a-Hf2Si2O5N2, reaction Hf-O + H2 → Hf-H + H-O of one molecule with one Hf-O bond, at one representative 2.33 Å Hf–O bond, attacked Hf coordinated by 5 O and 2 N, leaving O by 1 Si and 2 Hf at 87° and 108° to that bond
functional: r²SCAN on r²SCAN+rVV10 geometries
remark: the same calculation in r2SCAN+rVV10 missed its lab check on reaction energies; a learned potential made the glass; other bonds change too; the search is unsure in glasses with a metal; the attacked bond doesn't fully break
reaction energy (from the free gas and the empty glass, negative if favourable): 1.26 eV